DFT results

Calculations on cubic SrTiO3 (Pm-3m) with HSE03 yield a calculated band gap of 3.02 eV. As measured, SrTiO3 (Pm-3m) has a band gap of 3.3 eV (perovskite).